First-principles data

a-SiO<sub>2</sub> with a Si-CH<sub>3</sub> coverage of 4.1 nm⁻², butanethiol adsorbed, 1.45 nm² supercell by r²SCAN+rVV10 (remark: one patch of a glass that a learned potential made; the slab may have a lower form) → d<sub>min</sub>(H_mol–H_surf) 2.11 Å, net molecular charge in the adsorbed state (Bader partitioning) 0.03 e
Si–N bond cleavage in the silicon oxynitride cluster model Si(OSiH<sub>3</sub>)<sub>2</sub>(OH)-NHSiH<sub>3</sub> by F⁻ in aqueous solution, 3 additional explicit H₂O, etchant at 1 mol L⁻¹, associative reaction path by ωB97M-V/SMD//B3LYP-D4 (remark: this method missed its lab check) → relative electronic energy of intermediate 3 (adduct, separated reactants as zero) -36.3 kJ/mol, TS4 electronic energy relative to infinitely separated reactants (Si-N bond scission) -30.3 kJ/mol, E<sub>el</sub>(product complex) − E<sub>el</sub>(separated reactants) -70.8 kJ/mol